strontium gold phosphide (SrAuP) (P-6m2, hexagonal), (11-20) slab, 8.6 Å film by PBEsol => ionization potential (IP) 3.6 eV
Ba7GaBi2O2 (I4/mmm), (100) surface, 7.9 Å film by optPBE-vdW => theoretical band-gap energy 0.0 eV
barium gold tin sulfide (BaAu2SnS4) (I222, orthorhombic), Cl on the S site (Cl_S), 1 in 16 by r2SCAN => substitution energy 0.3 eV
scandium germanide (Sc5Ge3) (P6_3/mcm, hexagonal), Na on the Ge site (Na_Ge), 1 in 12 by GAM => electronic DOS in a window of about ±0.4 eV centered on the Fermi energy 0.837 states/eV per atom
mercury zinc telluride (HgZnTe2) (P2, monoclinic), Cd on the Zn site (Cd_Zn) (site 2 of 2), 1 in 6 by r2SCAN+D3(BJ)-ATM => substitution energy 0.1 eV
Y3PtIn3Sn2 (P-62m) by r2SCAN => a 7.593 angstrom, c 4.396 angstrom, calculated density 7.897 g/cm3, mean nearest-neighbor separation 2.911 angstrom, shortest interatomic distance d_min 2.836 angstrom
SrBeAsH (P3m1, trigonal), neutral interstitial H (H_i), 36-atom cell by PBE0 => theoretical largest spacing between adjacent energy levels near the Fermi level 1.409 eV, theoretical occupied-unoccupied gap 0.808 eV, net spin magnetic moment per cell 1 μ_B, max. atomic spin moment ms 0.185 μ_B
manganese aluminum gallium germanide (Mn4Al3GaGe4) (I4mm, tetragonal) by PET-OMat-S (machine-learned potential) => formation energy -0.2 eV per atom
gold tin antimonide (Au2Sn2Sb) (Cmc2_1, orthorhombic), (010) slab, 6.3 Å film by HSE12s (remark: doubtful) => electronic DOS in a window of about ±0.2 eV centered on the Fermi energy 0.457 states/eV per atom
Na2TlPS4(100) surface (I-42m, tetragonal), 7.0 Å film by r2SCAN+rVV10 => surface energy γ 0.4 J/m^2
tungsten indium oxide (WInO4) (Pmmm, orthorhombic) by PET-OMAD-S (machine-learned potential) => Debye temperature from elastic constants 444.9 K
MgRu4FeGa2 (P4/mmm), neutral Mg-on-Ga antisite (14-fold site), 32-atom cell by AM05 (remark: not the ground state) => electronic DOS in a window of about ±0.4 eV centered on the Fermi energy 0.902 states/eV per atom, spin polarization around the Fermi energy 4.09 %, net spin magnetic moment per cell 9.261 μ_B, max. atomic spin moment ms 2.324 μ_B